According to ωB97M-V//ωB97X-D3(BJ), the gas-phase dissociation CH3CF=CH2 → CH2=CF + CH3 (parent molecule: 2-fluoropropene) (remark: not checked against measurements) has a BDE at 0 K of 4.59 eV.
At the r2SCAN-D4//ωB97X-D3(BJ) level, the gas-phase dissociation TaCl5(PMe3) → TaCl5 + PMe3 (remark: not checked against measurements) shows a BDE at 0 K of 1.37 eV.